Computed values

Formula; System; Theory; Remark; Result
thermal ALD of Al3Ti on Al-terminated Al3Ti(110) from TiCpCl3, then Al(N(CH3)2)3, then H2; doses: 10 Pa for 2 s then 100 Pa for 10 s then 100 Pa for 10 s, with 5 s purges; a mean-field microkinetic model on r2SCAN+rVV10//rev-vdW-DF2 (worse than guessing on published processes); "this model missed its lab check; the model has no sink for the precursor's carbon, so any that stays limits growth; no growth of Al3Ti, with solid TiC favoured; that may be false, as this functional puts deposition too far uphill"; "net Al growth per cycle at 200 °C 0.00 atoms/nm²; net Ti growth per cycle at 200 °C 0.00 atoms/nm²"
thermal ALD cycle Ir(CH2CHCH2)(CO)3 → purge → AlI3 → purge → H2 → purge for IrAl on the Al/Ir-terminated (110) surface of IrAl; doses: 10 Pa for 2 s then 100 Pa for 10 s then 100 Pa for 10 s, with 5 s purges; a mean-field microkinetic model on r2SCAN+rVV10//rev-vdW-DF2 (worse than guessing on published processes); "this model missed its lab check; growth from the precursor alone may be false; the model has no sink for the precursor's carbon, so any that stays limits growth; no growth of IrAl, with solid C favoured; that may be false, as this functional puts deposition too far uphill; not yet steady"; "net Al growth per cycle at 100 °C 0.00 atoms/nm²; net Ir growth per cycle at 100 °C 0.00 atoms/nm²"
thermal ALD of CoAl on Al/Co-terminated CoAl(110) from Co(EtCp)2, then Al(CH3)3; doses: 10 Pa for 2 s then 100 Pa for 10 s, with 5 s purges; a mean-field microkinetic model on rev-vdW-DF2 (worse than guessing on published processes); "this model missed its lab check; the model has no sink for the precursor's carbon, so any that stays limits growth; no growth of CoAl, with solid C favoured; that may be false, as this functional puts deposition too far uphill"; "net Al growth per cycle at 100 °C 0.00 atoms/nm²; net Co growth per cycle at 100 °C 0.00 atoms/nm²; net Al growth per cycle at 200 °C 0.00 atoms/nm²; net Co growth per cycle at 200 °C 0.00 atoms/nm²; net Al growth per cycle at 300 °C 0.00 atoms/nm²; net Co growth per cycle at 300 °C 0.00 atoms/nm²"
thermal ALD of NiAl on Al/Ni-terminated NiAl(110) from Ni(CH2CHCH2)2, then AlCl3, then H2; doses: 10 Pa for 2 s then 100 Pa for 10 s then 100 Pa for 10 s, with 5 s purges; a mean-field microkinetic model on optB88-vdW//rev-vdW-DF2 (worse than guessing on published processes); "this model missed its lab check; growth from the precursor alone may be false; the model has no sink for the precursor's carbon, so any that stays limits growth; self-limited growth, off the film's composition, with solid C favoured; the precursor alone deposits more if its residues can form a compound"; "net Al growth per cycle at 300 °C 1.0 atoms/nm²; net Ni growth per cycle at 300 °C 3.1 atoms/nm²"
RhAl thermal ALD on Al/Rh-terminated RhAl(110) using sequential Rh(CH2CHCH2)3, Al(N(CH3)2)3 and H2 pulses; doses: 10 Pa for 2 s then 100 Pa for 10 s then 100 Pa for 10 s, with 5 s purges; a mean-field microkinetic model on r2SCAN+rVV10//rev-vdW-DF2 (worse than guessing on published processes); "this model missed its lab check; the model has no sink for the precursor's carbon, so any that stays limits growth; no growth of RhAl, with solid AlN favoured; that may be false, as this functional puts deposition too far uphill; not yet steady"; "net Al growth per cycle at 200 °C 0.013 atoms/nm²; net Rh growth per cycle at 200 °C 0.00 atoms/nm²"
thermal ALD of Al3Ta on its own Al-terminated (110) face with Ta(N(CH3)2)5 in the first half-cycle and AlH(CH3)2 in the second; doses: 10 Pa for 2 s then 100 Pa for 10 s, with 5 s purges; a mean-field microkinetic model on RPBE//rev-vdW-DF2 (worse than guessing on published processes); "this model missed its lab check; the model has no sink for the precursor's carbon, so any that stays limits growth; no growth of Al3Ta; that may be false, as this functional puts deposition too far uphill"; "net Al growth per cycle at 100 °C 0.00 atoms/nm²; net Ta growth per cycle at 100 °C 0.00 atoms/nm²"
thermal ALD of CuAl2 on Al-terminated θ-CuAl2(001) from [Cu(Me-amd)]2, then AlH3(N(CH3)3); doses: 10 Pa for 2 s then 100 Pa for 10 s, with 5 s purges, Me-amd: N,N'-dimethylacetamidinate; a mean-field microkinetic model on r2SCAN+rVV10//rev-vdW-DF2 (worse than guessing on published processes); "this model missed its lab check; growth from the precursor alone may be false; the precursor already loosens a ligand as it lands; the model has no sink for the precursor's carbon, so any that stays limits growth; saturation is unsure, as dense layers rebuild the surface; the cycles deposit an excess of the co-reactant's metal, off the film's composition, with solid AlN favoured; the co-reactant alone keeps depositing its own metal"; "net Al growth per cycle at 200 °C 46000 atoms/nm²; net Cu growth per cycle at 200 °C 0.87 atoms/nm²"
thermally activated (plasma-free) ALD of RuAl on RuAl(100) with Al termination, half-cycles in the order RuH2(PF3)4, Al(CH3)3; doses: 10 Pa for 2 s then 100 Pa for 10 s, with 5 s purges; a mean-field microkinetic model on r2SCAN+rVV10//rev-vdW-DF2 (worse than guessing on published processes); "this model missed its lab check; growth from the precursor alone may be false; no growth of RuAl, with solid AlP favoured; that may be false, as this functional puts deposition too far uphill; the co-reactant alone keeps depositing its own metal; not yet steady"; "net Al growth per cycle at 300 °C 0.73 atoms/nm²; net Ru growth per cycle at 300 °C 0.00 atoms/nm²"